Bi2VSr (space group I4/mmm, No. 139), -1% (001) biaxial strain / SevenNet-0 (machine-learned potential) / volume: 30 A^3/atom